With DFT-r2SCAN, we obtain for a Ga atom (bonded to 5 O at 1.83 to 1.98 Å) in amorphous Ga2O3 (defect-free, quenched sample 1) (remark: such values missed their lab check; a learned potential made the glass; the sign means little, as η is near 1) a quadrupole interaction constant C_Q of the ⁷¹Ga nucleus of -16.9 MHz and an EFG asymmetry parameter η of 0.98.